Simulation summary

compound  symmetry  method  atomic volume [Å^3/atom]
In₂MnHf₂S₆  C2/m, #12  MACE-MPA-0 (machine-learned potential)  24.5